DFT results

| Crystal | Space group | Theory | Result |
|---|---|---|---|
| rhombohedral Hf3Be4C5 | R-3m | DFT (r2SCAN) | B_0 228 GPa |
| monoclinic MgTeBr | P2/m | hybrid DFT (HSE06) | computed smallest direct gap 1.23 eV; computed SOC-corrected band gap 1.04 eV |